melt-quenched amorphous In–Si–W–Mg–O (25.7 at.% In, 6 at.% Si, 3.4 at.% W, 2.2 at.% Mg and 62.8 at.% O)
functional: r²SCAN with HSE06's shift
remark: a learned potential made the glass
computed optical band gap (Tauc): 3.19 eV
index of refraction at 633 nm: 1.980

melt-quenched amorphous In–Sn–Ge–O (13.9 at.% In, 13.9 at.% Sn, 7.8 at.% Ge and 64.3 at.% O)
functional: r²SCAN with HSE06's shift
remark: a learned potential made the glass
computed optical band gap (Tauc): 2.49 eV
index of refraction at 633 nm: 2.011

melt-quenched amorphous GeAsSe (atomic ratio Ge:As:Se = 22:47:31)
functional: r²SCAN with HSE06's shift
remark: a learned potential made the glass; this method failed a lab check: Tauc gap, between like materials
computed optical band gap (Tauc): 0.951 eV

amorphous In42Sn27Ge18Zr13 oxide
functional: r2SCAN
remark: a learned potential made the glass
ε(0): 15.9

melt-quenched amorphous Hf–Zr–O (27 at.% Hf, 6.3 at.% Zr and 66.7 at.% O)
functional: r²SCAN+rVV10
remark: a learned potential made the glass
mass density ρm: 8.666 g/cm³
elastic modulus (E): 149 GPa
average number of nearest neighbors per cation: 6.50
avg. bond length: 2.113 Å
energy of formation from the elements: -3.71 eV/atom

melt-quenched amorphous GeAsSe (atomic ratio Ge:As:Se = 17:14:69)
functional: r²SCAN with HSE06's shift
remark: a learned potential made the glass
index of refraction at 1550 nm: 2.534

melt-quenched amorphous B–Si–O–N (28.7 at.% B, 14.2 at.% Si, 28.6 at.% O and 28.6 at.% N)
functional: r²SCAN+rVV10
remark: a learned potential made the glass
mass density ρm: 2.233 g/cm³
elastic modulus (E): 94.3 GPa
average number of nearest neighbors per cation: 3.29
avg. bond length: 1.530 Å
energy of formation from the elements: -1.74 eV/atom

melt-quenched amorphous In–Si–Sn–W–O (15.5 at.% In, 9.7 at.% Si, 5.2 at.% Sn, 4.1 at.% W and 65.5 at.% O)
functional: r²SCAN with HSE06's shift
remark: a learned potential made the glass
computed optical band gap (Tauc): 3.70 eV
index of refraction at 633 nm: 1.911

melt-quenched amorphous GeAsSe (atomic ratio Ge:As:Se = 20:45:35)
functional: r²SCAN+rVV10
remark: a learned potential made the glass
mass density ρm: 4.624 g/cm³
elastic modulus (E): 24.1 GPa
average coordination number Z: 2.84
avg. bond length: 2.450 Å
energy of formation from the elements: -0.0285 eV/atom

amorphous B31Si30Mg27Al12 oxide
functional: r2SCAN
remark: a learned potential made the glass
ε(0): 5.69

melt-quenched amorphous Hf–Ba–Ti–O (19.6 at.% Hf, 15.4 at.% Ba, 3.5 at.% Ti and 61.5 at.% O)
functional: r²SCAN+rVV10
remark: a learned potential made the glass
mass density ρm: 6.973 g/cm³
elastic modulus (E): 78.1 GPa
average number of nearest neighbors per cation: 6.35
avg. bond length: 2.387 Å
energy of formation from the elements: -3.53 eV/atom

melt-quenched amorphous SiCN:H (33 at.% Si, 11 at.% C, 28 at.% N and 28 at.% H, 2.465 g/cc)
functional: r²SCAN with HSE06's shift
remark: a learned potential made the glass; this method failed a lab check: refractive index
index of refraction at 633 nm: 2.116

amorphous Nb50La32Zr18 oxide
functional: r²SCAN+rVV10
remark: a learned potential made the glass
mass density ρm: 5.150 g/cm³
elastic modulus (E): 81.9 GPa
average number of nearest neighbors per cation: 6.27
avg. bond length: 2.196 Å
energy of formation from the elements: -3.30 eV/atom

melt-quenched amorphous Si–B–O–N (25.8 at.% Si, 15.2 at.% B, 28.3 at.% O and 30.7 at.% N)
functional: r2SCAN
remark: a learned potential made the glass
ε(0): 5.30

melt-quenched amorphous GeAsSe (atomic ratio Ge:As:Se = 36:29:35)
functional: r²SCAN with HSE06's shift
remark: a learned potential made the glass
index of refraction at 1550 nm: 3.749

melt-quenched amorphous SiTe (atomic ratio Si:Te = 46:54)
functional: r²SCAN+rVV10
remark: a learned potential made the glass
mass density ρm: 4.184 g/cm³
elastic modulus (E): 26.4 GPa
average coordination number Z: 2.92
avg. bond length: 2.495 Å
energy of formation from the elements: 0.0499 eV/atom